First-principles data

optB88-vdW run on Co3HgC [Pm-3m] finished: density of states within about 0.2 eV of the Fermi level = 1.090 states/eV per atom, spin polarisation near the Fermi level = -58.06 %, largest spin moment on one atom = 0.385 μB
DFT (PBEsol) run on YFeSi [P4/nmm, No. 129] finished: density of states within about 0.2 eV of the Fermi level = 0.897 states/eV per atom
DFT (PBE) run on ordered Ta0.5Nb0.5Co3 [P-6m2, No. 187] finished: density of states within about 0.2 eV of the Fermi level = 0.891 states/eV per atom
DFT (PBE) run on L12 PtNi3 [Pm-3m, No. 221] finished: density of states within about 0.2 eV of the Fermi level = 1.576 states/eV per atom, spin polarisation near the Fermi level = -70.34 %, shear modulus (Hill average) = 92.17 GPa, Young's modulus (Hill average) = 240.7 GPa, elastic constant C11 = 285.7 GPa, elastic constant C12 = 167.1 GPa
r2SCAN meta-GGA run on Rh finished: density of states within about 0.2 eV of the Fermi level = 1.282 states/eV per atom, mean Fermi velocity = 6.243 10⁵ m/s
r2SCAN meta-GGA run on LiAuPbN2 [P-4m2, No. 115] finished: density of states within about 0.2 eV of the Fermi level = 0.186 states/eV per atom
DFT (PBE) run on hexagonal close-packed Ti finished: density of states within about 0.2 eV of the Fermi level = 1.093 states/eV per atom, mean Fermi velocity = 2.709 10⁵ m/s
DFT (PBE) run on WTiO4 [Imm2, No. 44] finished: density of states within about 0.2 eV of the Fermi level = 0.294 states/eV per atom
DFT (PBEsol) run on FeIr3 [Pm-3m, No. 221] (remark: not the ground state) finished: density of states within about 0.2 eV of the Fermi level = 1.492 states/eV per atom, mean Fermi velocity = 2.868 10⁵ m/s, spin polarisation near the Fermi level = 24.47 %, largest spin moment on one atom = 2.354 μB
PBEsol+SOC run on BaAu5 [P6/mmm], +1.5% uniaxial strain along [1-100] (remark: doubtful: the k-mesh, or the interpolation on it, may be too coarse) finished: density of states within about 0.2 eV of the Fermi level = 0.452 states/eV per atom
r2SCAN meta-GGA run on Sn7C [P-43m, No. 215], -3% biaxial strain in the (001) plane finished: density of states within about 0.2 eV of the Fermi level = 0.263 states/eV per atom, energy relative to the unstrained cell = 11.30 meV/atom, mean in-plane stress, positive in tension = -2.059 GPa
WC run on NbN [P63mc, No. 186] finished: density of states within about 0.2 eV of the Fermi level = 0.296 states/eV per atom, mean Fermi velocity = 3.214 10⁵ m/s
DFT (PBEsol) run on ordered Ti0.2Zr0.8N [Immm, No. 71] finished: density of states within about 0.2 eV of the Fermi level = 0.347 states/eV per atom
DFT (PBEsol) run on AlB2-type YB2, -2% biaxial strain in the (0001) plane finished: density of states within about 0.2 eV of the Fermi level = 0.353 states/eV per atom, mean Fermi velocity = 5.925 10⁵ m/s
DFT (PBEsol) run on ordered PdSe0.5Te0.5, two-dimensional crystal finished: density of states within about 0.2 eV of the Fermi level = 0.697 states/eV per atom
LDA+SOC run on TiNbGe2 [Pmm2, No. 25], on the lattice of TiVGe2 finished: density of states within about 0.2 eV of the Fermi level = 0.513 states/eV per atom, mean Fermi velocity = 5.146 10⁵ m/s